First-principles data

r2SCAN gives CCdSiTe [P3m1] a density of states within about 0.2 eV of the Fermi level of 0.215 states/eV per atom and a mean Fermi velocity of 3.052 10⁵ m/s.